First-principles data

Formula & System & Method & Smallest bond length between N of the adsorbate and Ir of the surface [Å] & Nitrogen–hydrogen bond length in the adsorbate [Å] \\
\hline
NH$_{3}$(ads) on CH$_{2}$CHCH$_{2}$-precovered Ir(111) with a CH$_{2}$CHCH$_{2}$ areal density of 1.9 × 10^14 cm⁻² & 1.03 nm² cell & rev-vdW-DF2 & 2.16 & 1.02 \\